Computed values

the aqueous equilibrium [Au(SO4)(H2O)]⁻ ⇌ [Au(SO4)(OH)]²⁻ + H⁺ (ligand, in any protonation state: sulfate) was studied in LC-ωPBE-D3(BJ)/SMD//B3LYP-D4 with no outer waters and a literature proton hydration energy (remark: the same calculation in ωB97M-V/SMD missed its lab check; the method's mean absolute error on like measurements is 4.1 log units), where its dissociation constant (pKa, 25 °C) equals 6.6.
The etch step (*Si)3SiBr + H2O(g) → (*Si)2SiBr(OH) + *SiH (H2O breaking the Si-Si back bond) on Br-covered Si(111) with one adatom bound to each topmost Si (cell area 1.15 nm²) was studied in r2SCAN+rVV10, where its barrier ZPE correction (referenced to the adsorbed initial state) equals -0.07 eV and its ZPE(adsorbed reactant state) − ZPE(separated reactants) equals 0.03 eV.
Within HSE06 on r2SCAN geometries, interstitial C at the threading screw (c-type) dislocation in hexagonal AlN (P6_3mc, hexagonal) (b = [0001], u = [0001], lowest-energy core of those found, linear defect density 1/(10.0 Å)) (remark: the same calculation in r2SCAN missed its lab check in Si; the core shifts or is rebuilt, so it depends on the defects' spacing) is found to have a binding energy to the dislocation in charge state 0 (positive = attractive) of 6.07 eV, a binding energy to the dislocation in charge state +2 (positive = attractive) of 6.20 eV, a binding energy to the dislocation in charge state +1 (positive = attractive) of 6.00 eV and a binding energy to the dislocation in charge state -2 (positive = attractive) of 6.70 eV.
Within r²SCAN, an In atom (bonded to 6 O; to 5 O without the defect; 2.93 Å from the defect) at interstitial H (charge -1; as a hydroxyl; nearest metals Ga at 2.4 Å, Ga at 2.5 Å, In at 2.6 Å, Ga at 2.7 Å and In at 2.9 Å) in amorphous indium gallium zinc oxide with an atomic ratio of In:Ga:Zn = 2:3:1 (remark: not checked against measurements; a learned potential made the glass; it may ionize in a larger cell; metals trap two of the electrons, and in HSE06 such forms are almost never as stable as charge +1; without the cell's charged background, about 0.2 eV higher per unit of positive charge; with the core hole its sign may differ) is found to have an In 1s binding energy shift in the initial-state approximation, relative to the In mean in the pristine film of 0.27 eV and an initial-state In 1s core-level binding energy shift relative to the same atom in the defect-free structure of 0.04 eV.
Within transition-state theory on RPBE with r2SCAN+rVV10's prefactor, a lone Sn adatom at a square-microfaceted A step on Re(0001) (remark: the same calculation in r2SCAN+rVV10 missed its lab check on barriers) is found to have a per-path rate constant for hopping along the foot of the step at 25 °C of 2100 s⁻¹, a per-path rate constant for hopping along the foot of the step at 100 °C of 140000 s⁻¹, a per-path rate constant for hopping along the foot of the step at 250 °C of 1.7e+07 s⁻¹ and a per-path rate constant for hopping along the foot of the step at 400 °C of 2.5e+08 s⁻¹.
Within r²SCAN, an O atom (bonded to 3 Ga; 2.70 Å from the defect) at interstitial H (charge -1; as H on metal; nearest metals Ga at 1.6 Å, Zn at 1.8 Å, Ga at 3.0 Å, Ga at 3.1 Å and Ga at 3.2 Å) in a-Ga-Zn-O (cation ratio Ga:Zn = 2:1) (remark: such values missed their lab check; a learned potential made the glass; usually not the lowest form at this charge; includes a lasting rearrangement of the glass) is found to have a ¹⁷O quadrupolar coupling constant C_Q of 6.83 MHz and an EFG asymmetry parameter η of 0.04.
Si on O's site in MgZnO2 (Pmc21) (an ordered alloy, on the 2a site with 2 Mg + 2 Zn neighbours at a mean 1.98 Å) was studied in r²SCAN, where its nearest-neighbour Si–O distance, charge state +6 equals 1.63 Å, its off-center displacement of Si (charge state +6) equals 1.80 Å, its nearest-neighbour Si–O distance, charge state +4 equals 1.68 Å, its off-center displacement of Si (charge state +4) equals 1.90 Å, its nearest-neighbour Si–O distance, charge state +3 equals 1.69 Å and its off-center displacement of Si (charge state +3) equals 2.01 Å.
MoOCl4* dissociation to MoCl4* + O* on Al/Mo(110) with 14.3 Al atoms/nm² (supercell area of 1.12 nm²) was studied in harmonic transition-state theory on optB88-vdW//rev-vdW-DF2 (remark: the same calculation in rev-vdW-DF2 missed its lab check on clean surfaces' barriers; it may split as it lands; the saddle has no imaginary mode on a rigid slab; may be too fast, as any rise to the separated fragments isn't counted), where its log10(k_1/s⁻¹), forward step, T = 200 °C equals 8.3, its log10(k_1/s⁻¹), forward step, T = 300 °C equals 9.0 and its log10(k_1/s⁻¹), forward step, T = 400 °C equals 9.5.